First-principles data

formula & space group & system & experiment & theory & remark & result \\
\hline
TaFeIrNi & Pmmm & - & - & DFT (r2SCAN) & - & atomic volume 13.3 Å³/atom \\
bcc Fe & - & - & saturation moment per atom = 2.22 μB (bulk) & TPSS & - & total magnetic moment per atom 2.23 μ_B/atom \\
FeZr$_2$Ga$_2$ & P4/mbm, no. 127 & - & - & optB88-vdW & - & computed electronic band gap 0.00 eV \\
UHg$_2$ & P6/mmm, no. 191 & (0001)-plane biaxial strain: +3.6%, cell clamped out of plane & - & DFT (r2SCAN) & doubtful; without LO-TO splitting & highest-frequency Γ mode without LO–TO splitting 91 1/cm \\
C6Br4S4 & P21/c & - & - & HSE06+D3(BJ) & - & atomic volume 21.4 Å³/atom \\
NiPtO$_3$ & R-3, no. 148 & - & - & DFT (r2SCAN) & - & computed electronic band gap 1.90 eV \\
Li2MoSe4 & Fd-3m & - & - & vdW-DF-C09 & - & elastic tensor component C$_{44}$ 13.20 GPa; ν (Hill average) 0.283; longitudinal wave speed c$_L$ in a polycrystal 3.399 km s⁻¹; transverse sound velocity v$_t$ of the polycrystalline aggregate 1.871 km s⁻¹; Debye temperature from elastic wave velocities 218.4 K \\
NbIrSi & Pnma, no. 62 & - & - & HSE12s & - & mean density of states in a window of roughly ±0.4 eV centred on E$_F$ 0.215 states/eV per atom \\